DFT results

chd adsorbed on Ru(0001) precovered with 1.3 hfac per nm², 1.59 nm² cell, chd: 1,3-cyclohexadiene, hfac: hexafluoroacetylacetonate by rev-vdW-DF2 (remark: this method missed its lab check on clean surfaces; the clean surface's cell may differ in width) => E$_{ads}$ − E$_{ads}$(clean surface), positive if weaker -0.27 eV